crystal, space group, system, theory, remark, surface energy γ [J m⁻²]
rhombohedral YLi₂O₆I (112̄0), R3̄, 10.3 Å thick film, r2SCAN meta-GGA, -, 1.5
cubic CuAuYMg (110), F4̄3m, 9.5 Å thick film, mBEEF, doubtful: it includes the strain energy of another functional's geometry, 1.0
LiMgPdSn-type SnCoFeTi (110), -, 6.3 Å thick film, SOGGA, doubtful: it includes the strain energy of another functional's geometry, 2.3
NbCoP, Pnma, "(100) surface, 12.1 Å film", r2SCAN+rVV10, -, 3.1